Calculated properties

At the a mean-field microkinetic model on rev-vdW-DF2 (worse than guessing on published processes) level, Rh(acac)(CO)2/O2 thermal ALD of Rh on Rh(111) with an additional NH3 pulse after the O2 step of each cycle (doses: 10 Pa for 2 s then 100 Pa for 10 s then 100 Pa for 10 s, with 5 s purges, acac: acetylacetonate) (remark: this model missed its lab check; depends on steps whose barriers are unknown; the model has no sink for the precursor's carbon, so any that stays limits growth; self-limited growth) shows a net Rh growth per cycle at 200 °C of 4.5 atoms/nm².